First-principles data

According to r2SCAN+rVV10, a surface Si atom (bonded to 3 Ge, and to Al of the adsorbate; level with the adsorbate-free surface's top heavy atom) beside the adsorbed product of the step Si-H* + AlMe3 → Si-AlMe2* + CH4 on Si0.5Ge0.5(100)-(2×1), with one H on each dimer atom (coverage 0.82 per nm²) (remark: one random arrangement of the alloy; the product may have lower forms) has a Si-Ge bond length (min) of 2.39 angstrom, a longest Si–Ge bond length of 2.46 angstrom and a bond length between surface Si and adsorbate Al of 2.45 angstrom.